Calculated properties

orthorhombic potassium sodium telluride (KNaTe) in Pnma, No. 62, H interstitial / HSE06 hybrid DFT / (+/-) thermodynamic transition level above the valence band edge: 1.70 eV / (+/-) thermodynamic transition level below the conduction band edge: 1.20 eV
YRu2 in P63/mmc, neutral Ru vacancy, site 6h at 0.83 0.66 0.25, Ru-rich / r2SCAN meta-GGA / energy of formation: 1.7 eV
tetragonal strontium rhodium oxide (Sr2RhO4) in I41/acd, No. 142, Fe in dilute solid solution / r2SCAN meta-GGA (remark: it replaces Rh) / heat of solution ΔH_sol at the solubility limit: 0.24 eV / volume change of the host lattice: -3.8 Å³ per solute atom / μ_solute: -3.5 μB
NdPd2O4 in I41/a, (001) surface, ending in half a plane of Pd over 2 O / r2SCAN meta-GGA / vacuum work function: 4.8 eV
tetragonal Ga4Sb3As in I-42m, No. 121, As antisite on the Ga site, growth conditions most conducive to defect formation / r2SCAN+rVV10 with HSE06 band edges (remark: further charges may be stable) / defect formation energy ΔH_D,q (q = +2, E_F = E_V): 1.46 eV / defect formation energy ΔH_D,q (q = +1, E_F = E_V): 1.50 eV / defect formation energy ΔH_D,q (q = 0, E_F = E_V): 1.91 eV
monoclinic magnesium tin selenide (Mg4SnSe6) in Cc, No. 9, vacant Mg site, Wyckoff position 4a at (0.15, 0.38, 0.48), chemical potentials most favourable to the defect / r2SCAN+rVV10 with HSE06 band edges (remark: further charges may be stable) / defect formation enthalpy with the Fermi energy at midgap: 1.08 eV
orthorhombic strontium neodymium copper sulfide (SrNdCuS3) in Pnma, No. 62, (001) face, Sr termination above S / r2SCAN meta-GGA / change in distance of the outermost Sr atoms from the slab midplane on relaxation: -0.60 Å
tetragonal Ti-Mn compound Ti5Mn3 in P4/mmm, No. 123, (100) face, Ti3Mn termination above Ti2Mn2 / r2SCAN meta-GGA / vacuum work function: 3.7 eV
Sr2V0.733Rh0.267O4 in I4/mmm, No. 139, statistically disordered mixed crystal / r2SCAN+U / enthalpy of formation: -2.8 eV per atom
monoclinic Ga2O3, Fe dopant on a Ga site / HSE06 hybrid DFT / total magnetization for charge state q = 0: 5 μB / total magnetization for charge state q = -1: 4 μB
B-Ta2O5, La dopant on a Ta site, growth conditions most conducive to defect formation / r2SCAN with HSE06 band edges / defect formation energy ΔH_D,q (q = -2, E_F = E_V): 8.24 eV
perovskite Ti3AlC, neutral vacant Ti site, μ_Ti at the Ti-rich limit / r2SCAN meta-GGA / unrelaxed defect formation energy: 3.22 eV / total magnetic moment change ΔM: 0.0 μB
Cu0.5Ag0.5AlTe2 in I-42d, No. 122, statistically disordered mixed crystal / r2SCAN+rVV10 / average nearest-neighbor distance d(Cu–Te): 2.58 Å / average nearest-neighbor distance d(Ag–Te): 2.76 Å
tetragonal Ca2ZnO2Br2 in I4/mmm, No. 139 / r2SCAN+rVV10 / vertical distance between the top and bottom atoms of a layer: 5.79 Å / single-layer strain on separation from the parent crystal: -0.4 % / bulk interlayer spacing: 8.26 Å / nearest atom-pair distance across the interlayer gap: 3.78 Å
monoclinic Ba2Si3O8 in P21/c, No. 14, neutral vacant Ba site, in the barium-rich limit, 4e position at fractional coordinates 0.08, 0.23, 0.11 / r2SCAN meta-GGA / energy of formation: 11.1 eV
monoclinic ZrO2 in P21/c, No. 14, Ge dopant on a Zr site adjacent to a Sc dopant on a Zr site / HSE06 hybrid DFT / binding energy of the complex (Ge_Zr^{0} + Sc_Zr^{0} ⇌ (Ge_Zr–Sc_Zr)^{0}, > 0 is attractive): 0.47 eV / binding energy of the complex (Ge_Zr^{0} + Sc_Zr^{-} ⇌ (Ge_Zr–Sc_Zr)^{-}, > 0 is attractive): 0.10 eV / binding energy of the complex (Ge_Zr^{2-} + Sc_Zr^{-} ⇌ (Ge_Zr–Sc_Zr)^{3-}, > 0 is attractive): -0.19 eV